DFT results

Formula  System  Method  Remark  First inflection of the Ge K edge with a whole hole [eV]  First peak of the Ge K edge with a whole hole [eV]  Tallest peak of the Ge K edge with a whole hole [eV]
A15-type V₃Ge  element: Ge, hole: whole  r2SCAN, with a whole hole  may be 1 to 2 eV off in a magnet with no gap  11121.5  11128.5  11128.5